compound  system  method  remark  mean length of the stretching bonds [Å]
Q³ α-cristobalite SiO2(101) surface (4.9 SiOH nm⁻²)  band of the O-H stretch of weakly hydrogen-bonded OH bonded to Si (one mode per cell) at the reacting site after the step O-SiMe3* + SiH2Cl2 → O-SiH2Cl* + SiMe3Cl (earlier: SiMe3(NMe2) binds at O-H and loses NMe2 as HNMe2), 1.6 nm² supercell  rev-vdW-DF2  the product may have lower forms  0.976